DFT results

Task: estimate the DD-r2SCAN result for Li on Ga's site next to Mg on Ga's site in wurtzite GaN (space group P63mc) (net spin 2 μB at charge +1 and 1 μB at charge 0) (remark: the same atoms are lower as another defect; such barriers missed their lab check, and real ones can be far lower).
Answer: classical capture barrier from the configuration-coordinate curves (electron capture at charge +1) 0.87 eV

Task: estimate the DD-r2SCAN result for N on O's site in monoclinic ZrO2 (space group P21/c) (on the O site with 3 Zr neighbours at a mean 2.09 Å, net spin 1 μB at charge +2 and 0 μB at charge +1, in a metastable form at charge +2) (remark: one charge is never the lowest (negative U); such barriers missed their lab check, and real ones can be far lower).
Answer: classical capture barrier from the configuration-coordinate curves (electron capture at charge +2) 1.52 eV and Marcus capture barrier (electron capture at charge +2) 1.22 eV

Q: What does DD-r2SCAN give for Cu on La's site in hexagonal La2O3 (space group P-3m1) (net spin 1 μB at charge -1 and 0 μB at charge -2) (remark: it has rearranged away from the named sites; one vibration describes it poorly; such barriers missed their lab check, and real ones can be far lower)?
A: The classical capture barrier from the configuration-coordinate curves (electron capture at charge -1) is 0.14 eV and the Marcus capture barrier (electron capture at charge -1) is 0.12 eV.

Task: estimate the HISS result for N on O's site in rutile SnO2 (space group P42/mnm) (net spin 1 μB at charge +4 and 2 μB at charge +3, in a metastable form at charge +3) (remark: it has rearranged away from the named sites; the same atoms are lower as another defect; one charge is never the lowest (negative U); such barriers missed their lab check, and real ones can be far lower).
Answer: classical capture barrier from the configuration-coordinate curves (hole capture at charge +3) 0.72 eV